When B12Sc in Fm-3m, cubic (biaxially strained by -2.25% in the (110) plane) is calculated with DFT (LDA), the DOS near E_F (about ±0.4 eV) is 0.078 states/eV per atom. We ran DFT (PBEsol) on IrLi2O3 in C2/m, monoclinic (under uniaxial strain of +1% in the [001] direction) (remark: doubtful: the gap is so narrow that the bands may be crossed or inverted) and found that its theoretical VBM–CBM gap is 0.13 eV. When AlGaO3 in Pm-3m, cubic is calculated with DFT (PBE), the wavenumber of the lowest-lying optical phonon at the Brillouin zone centre (negative if imaginary) is -294.6 cm-1. When Pb3ZrNb2O9 in Cmmm (+2.4% biaxial strain in the (001) plane, other dimensions held) is calculated with DFT (PBEsol), the theoretical VBM–CBM gap is 0.00 eV.